DFT results

We ran r²SCAN+rVV10 on the reaction C4H9S* → C4H9* + S* at a full inhibitor layer of butanethiol (bound by BuSH → C4H9S* + ½ H2; 5.7 per nm²) on bare Ru(0001) (1.57 nm² cell) and found that its qB(reacting Ru, TS) from Bader charge analysis is 0.15 e, its qB(reacting C, TS) from Bader charge analysis is -0.16 e and its qB(reacting S, TS) from Bader charge analysis is -0.44 e.